Calculated properties

According to r2SCAN+rVV10, KNa2AgBr4 (space group I-4m2, #119) (remark: without LO-TO splitting) has a top optical phonon of 206 cm-1.
According to r2SCAN+rVV10, CsScTe2 (space group P63/mmc) (remark: without LO-TO splitting) has a top optical phonon of 247 cm-1.